{"compound": "Co3(PO4)2·H2O", "space_group": "P21/c", "method": "r2SCAN+U", "pressure derivative of the band gap [meV/GPa]": -47.0, "calculated band-gap deformation potential dE_g/d ln V [eV]": 3.36, "calculated direct-gap volume deformation potential aV [eV]": 3.61, "volume scaling exponent of the magnetic moment": 0.06, "K [GPa]": 71.4}
{"compound": "NaBaY(BO3)2", "space_group": "R-3", "method": "DFT-r2SCAN", "conduction-band density-of-states effective mass [m0]": 0.53, "300 K effective density of conduction-band states NC [cm^-3]": 9.7e+18, "energy separation to the next conduction band [eV]": 1.00, "hole effective mass [m0]": 2.5, "hole DOS effective mass [m0]": 3.1, "NV (300 K) [cm^-3]": 1.4e+20}
{"compound": "La3Pd4Sn4", "space_group": "Immm", "method": "DFT-r2SCAN", "lightness (L*)": 77, "CIELAB a* (+ red, − green)": -2, "b* coordinate in CIELAB colour space": 4, "CIELAB chroma": 5}
{"compound": "NaSiBO₄", "space_group": "P6₃", "method": "DFT-r2SCAN", "number of 3p electrons per silicon atom in filled states": 1.0, "silicon 3p band centre (filled states only, valence band top at zero) [eV]": -4.76, "number of 2p electrons per boron atom in filled states": 1.1, "boron 2p band centre (filled states only, valence band top at zero) [eV]": -5.76, "number of 2p electrons per oxygen atom in filled states": 5.1, "oxygen 2p band centre (filled states only, valence band top at zero) [eV]": -2.90}